DFT results

Formula  Space group  Functional  Volume [Å³/atom]
PdAuAgIn  No. 166  MACE-MPA-0 (machine-learned potential)  18.1
Ni3Cu  No. 65  EAM (force field)  11.3
Sr3Zr3In2C2  No. 115  LDA  22.4
Nb5MoN6  P-6m2  CHGNet 0.3.0 (machine-learned potential)  10.7